Computed values

## HfMoSe4 (P-3m1), +1.5% biaxial strain in (0001), no Poisson relaxation
optB88-vdW results
density of states within about 0.4 eV of the Fermi level: 0.190 states/eV per atom

## VF<sub>3</sub> (R-3c, #167)
WC results
remark: doubtful
density of states within about 0.4 eV of the Fermi level: 0.639 states/eV per atom
spin polarisation near the Fermi level: 100 %

## Nb<sub>2</sub>C (Pnma, #62)
DFT-PBE results
density of states within about 0.4 eV of the Fermi level: 0.441 states/eV per atom

## Ag<sub>8</sub>SbAs<sub>3</sub> (Amm2, #38)
DFT-PBE results
density of states within about 0.4 eV of the Fermi level: 0.381 states/eV per atom

## In<sub>3</sub>O<sub>4</sub> (Fd-3m, #227)
r2SCAN+rVV10 results
density of states within about 0.4 eV of the Fermi level: 0.172 states/eV per atom

## Ge<sub>2</sub>Si<sub>5</sub>C<sub>5</sub> (Cm, #8), at 4.5 GPa
GFN1-xTB (tight binding) results
density of states within about 0.4 eV of the Fermi level: 0.153 states/eV per atom

## HfTiRu2O8 (P2/m), -1.2% uniaxial strain along [100]
DFT-PBEsol results
remark: doubtful: the average over energy may be far from the value at the Fermi level itself, and can even change the other way
density of states within about 0.4 eV of the Fermi level: 0.644 states/eV per atom

## Cu<sub>5</sub>Au<sub>3</sub>Sb<sub>8</sub> (P-3m1, #164)
DFT-PBEsol results
density of states within about 0.4 eV of the Fermi level: 0.426 states/eV per atom

## ReMo<sub>3</sub>S<sub>8</sub> (Pmm2, #25)
GFN1-xTB (tight binding) results
remark: doubtful: it relaxed to a cell whose proportions differ from the given one's by over 8%
density of states within about 0.4 eV of the Fermi level: 0.272 states/eV per atom

## PdIrFe<sub>2</sub> (P4/mmm, #123), biaxially strained by -0.8% in the (001) plane
DFT-PBE results
remark: doubtful: the average over energy may be far from the value at the Fermi level itself, and can even change the other way
density of states within about 0.4 eV of the Fermi level: 0.822 states/eV per atom

## Sn6C5 (C2/m)
revPBE results
density of states within about 0.4 eV of the Fermi level: 0.290 states/eV per atom

## HfZrNbN3 (P21/m)
DFT (LDA) results
density of states within about 0.4 eV of the Fermi level: 0.340 states/eV per atom

## NbZrHf<sub>2</sub>O<sub>8</sub> (Pmm2, #25)
DFT-PBEsol results
remark: doubtful
density of states within about 0.4 eV of the Fermi level: 0.256 states/eV per atom

## V<sub>5</sub>TaCN<sub>5</sub> (P3m1, #156)
DFT-PBE results
density of states within about 0.4 eV of the Fermi level: 0.725 states/eV per atom

## Pb4Zn2Se4TeS (Amm2)
RPBE results
remark: doubtful
density of states within about 0.4 eV of the Fermi level: 0.065 states/eV per atom

## MoW<sub>2</sub>NbTe<sub>8</sub> (P-6m2, #187)
DFT-PBEsol results
density of states within about 0.4 eV of the Fermi level: 0.277 states/eV per atom

## VTiO<sub>4</sub> (P2<sub>1</sub>/c, #14), biaxially strained by +1% in the (001) plane
DFT (LDA) results
remark: doubtful
density of states within about 0.4 eV of the Fermi level: 0.460 states/eV per atom
spin polarisation near the Fermi level: 58.56 %

## NaMg14Nb (P-6m2)
DFT-PBEsol results
density of states within about 0.4 eV of the Fermi level: 0.544 states/eV per atom

## Ir3AgCu4Al8 (Cm), +1% biaxial strain in the (100) plane, other dimensions held
DFT-PBE results
density of states within about 0.4 eV of the Fermi level: 0.317 states/eV per atom
energy relative to the unstrained cell: 2.852 meV/atom
mean in-plane stress, positive in tension: 2.942 GPa

## TaC (P63mc)
DFT (LDA) results
density of states within about 0.4 eV of the Fermi level: 0.445 states/eV per atom

## Mg<sub>10</sub>GeBi (C2, #5), at 3 GPa
DFT-PBEsol results
density of states within about 0.4 eV of the Fermi level: 0.418 states/eV per atom

## Te<sub>2</sub>SeO<sub>9</sub> (P-3m1, #164), at 4 GPa
DFT-PBE results
remark: doubtful
density of states within about 0.4 eV of the Fermi level: 0.328 states/eV per atom

## Nb<sub>2</sub>VScO<sub>8</sub> (C222, #21), in the ScAlNb<sub>2</sub>O<sub>8</sub> lattice
MS2 results
density of states within about 0.4 eV of the Fermi level: 0.203 states/eV per atom
spin polarisation near the Fermi level: 83.04 %
largest spin moment on one atom: 1.695 μB

## AuCu5Sn6 (P-3m1), +1.5% biaxial strain in the (10-10) plane
revPBE results
density of states within about 0.4 eV of the Fermi level: 0.322 states/eV per atom

## W<sub>3</sub>HfS<sub>4</sub>O<sub>4</sub> (Cmmm, #65), biaxially strained by -0.75% in the (001) plane
optB88-vdW results
density of states within about 0.4 eV of the Fermi level: 0.412 states/eV per atom

## Co<sub>3</sub>TaZr<sub>2</sub> (Cm, #8), in the Ti<sub>2</sub>TaCo<sub>3</sub> lattice
DFT-PBEsol results
density of states within about 0.4 eV of the Fermi level: 0.801 states/eV per atom

## NiPtFeMn (Pmmm, #47)
DFT-PBE results
density of states within about 0.4 eV of the Fermi level: 0.876 states/eV per atom
largest spin moment on one atom: 3.099 μB

## Nb2TaMoP4 (P-6m2), on the lattice of W2TaMoP4
DFT-PBE results
density of states within about 0.4 eV of the Fermi level: 0.324 states/eV per atom

## Zn<sub>13</sub>Li (Fm-3c, #226)
DFT-PBEsol results
density of states within about 0.4 eV of the Fermi level: 0.155 states/eV per atom

## W<sub>2</sub>GeSi<sub>3</sub> (I4<sub>1</sub>md, #109), +1% uniaxial deformation along [001]
DFT-r2SCAN results
density of states within about 0.4 eV of the Fermi level: 0.131 states/eV per atom
energy relative to the unstrained cell: 2.070 meV/atom
uniaxial stress, positive in tension: 4.742 GPa

## cubic VSrO<sub>3</sub>, non-spin-polarized
DFT-r2SCAN results
density of states within about 0.4 eV of the Fermi level: 0.329 states/eV per atom

## InNiAuMn (F-43m, #216)
DFT-PBEsol results
density of states within about 0.4 eV of the Fermi level: 0.567 states/eV per atom
spin polarisation near the Fermi level: -28.81 %
largest spin moment on one atom: 3.693 μB